Computed values

We ran HSE12s on T-yttrium niobate(101) (14.0 Å thick film) and found that its ionization energy is 6.7 eV.
We ran hybrid DFT (HSE06) on m-hafnia(110) (7.2 Å thick film) and found that its conduction band minimum below the vacuum level is 1.6 eV. In experiments on HfO2 (phase not stated), the electron affinity is 2.7 eV.
We ran hybrid DFT (HSE06) on ZrCoGe(010) in Pnma, orthorhombic (7.8 Å thick film) and found that its average DOS within approximately ±0.2 eV of the Fermi level is 0.497 states/eV per atom.
When a neutral missing cesium atom (site 1 of 2) in Cs2BrClF2 in I4mm, tetragonal (30-atom supercell) is calculated with hybrid DFT (HSE06), the total spin moment ms of the cell is 1 μB.
We ran DFT (PBEsol) on Ba2Mg6Sn3 in P-62m, hexagonal and found that its volume is 29 A^3/atom.
When In4Al3As4Sb3 in Imm2, orthorhombic is calculated with SCAN+rVV10, the calculated widest band gap in the vicinity of the Fermi level is 0.256 eV and the calculated ε(lowest unoccupied) − ε(highest occupied) is 0.256 eV.
When Au2Ag12In5 in C2/m is calculated with hybrid DFT (HSE06), the calculated bandgap is 0.0 eV.
We ran DFT (PBEsol) on Rh7Al3 in C2/m, monoclinic and found that its average DOS within approximately ±0.2 eV of the Fermi level is 0.769 states/eV per atom.